tetragonal SrRhAuGa2 (No. 129)
functional: GGA-PBEsol
V/N: 19.8 Å3/atom

tetragonal dihafnium silicide (No. 140), (100) slab, 9.8 Å thick film
functional: r2SCAN meta-GGA
mean nearest-neighbour (NN) spacing: 2.690 Å
z_max − z_min of the slab's atomic positions: 8.317 Å
shortest interatomic distance: 2.584 Å